DFT results

Q: What does r2SCAN+rVV10 give for tetragonal Ca2Co4Ge3P [P4mm] (remark: the magnetic order is undecided)?
A: The net spin moment is 0.1 Bohr magnetons per atom.

Q: What does r2SCAN with independent particles and G0W0's gap give for rhombohedral Sr2SbCl [R-3m]?
A: The polarization anisotropy of the absorption onset is 0.56 eV, the ε_∞ (IPA) is 5.51, the theoretical maximum solar cell efficiency for a film 30 nm thick is 8.3 % and the absorption coefficient at 589 nm is 1.37 per μm.